Simulation summary

Q: What does r2SCAN give for interstitial H (Hᵢ) in IrZn₄ [#87] (remark: in a cell of 15 atoms)?
A: The binding energy of one added H atom is -0.46 eV and the volume that one added H atom takes up is 4.6 Å³.

Task: estimate the r2SCAN result for interstitial H in V3GaC2 [P63/mmc].
Answer: binding energy of one added H atom -0.73 eV, volume that one added H atom takes up 2.9 Å³ and change of the cell's net moment with one H atom added 0.00 μB

Q: What does r2SCAN give for interstitial H in YTa2N4 [Cmcm]?
A: The binding energy of one added H atom is -0.80 eV, the volume that one added H atom takes up is 2.7 Å³ and the change of the cell's net moment with one H atom added is 0.00 μB.

Q: What does r2SCAN give for interstitial H (Hᵢ) in FER-type zeolite silicon dioxide [#71]?
A: The binding energy of one added H atom is -2.23 eV, the volume that one added H atom takes up is -22.9 Å³ and the change of the cell's net moment with one H atom added is 1 μB.